Calculated properties

crystal & symmetry & case & method & cell parameter a [Å] & b lattice parameter [Å] & unit-cell edge length c [Å] & mean dopant-site bond length (CN = 4) [Å] & relative variation of the volume per atom [%] \\
\hline
orthorhombic SrAl2Se4 & Cccm, #66 & Hg-on-Al substitution (HgAl), 1 of 16 replaced & DFT (r2SCAN) & 6.283 & 11.00 & 11.05 & 2.649 & 0.594 \\